Calculated properties

Na$_2$BiSbO$_6$ (space group #146), (0001) plane strained biaxially by +0.5% by r2SCAN (remark: doubtful) -> orientationally averaged effective hole mass (harmonic average) 5.686 m_e
ordered Sn$_{0.25}$Si$_{0.75}$ (space group #115), applied [100]–[001] shear of +5.4% by PBEsol -> elastic strain energy 11.91 meV/atom, shearing stress 3.042 GPa